Calculated properties

At the LAK on r2SCAN geometries level, an In atom (bonded to 5 O; 3.35 Å from the defect) at interstitial H (charge -1; as H on metal; nearest metals Zn at 1.6 Å, Zn at 1.7 Å, In at 3.3 Å, Zn at 3.4 Å and Zn at 3.4 Å) in a-InGaZnO4 at a low density of 5.24 g/cm³ (remark: such values missed their lab check, which had only other elements; a learned potential made the glass; usually not the lowest form at this charge; the sign means little, as η is near 1) shows a quadrupole coupling C_Q of ¹¹⁵In of 218 MHz.